DFT results

Within HSE06, Cl₂Fe in C2/m, #12 is found to have a computed electronic band gap of 3.03 eV.

Within HSE06 + spin-orbit coupling, Ba2Ca2BiPO in I4mm is found to have a Seebeck coefficient S of the undoped material at 300 K of -25 μV K⁻¹.

Within r²SCAN+rVV10 shifted to the HSE06 gap, Cl₇RuTl₃ in Cm, #8 is found to have an α at 589 nm (direct transitions only) of 28 per μm.

Within r²SCAN+rVV10, I41md NbP(001) on P43212 ZnP2(001) (remark: this method failed a lab check: work of separation) is found to have a work of separation of 0.67 J/m^2.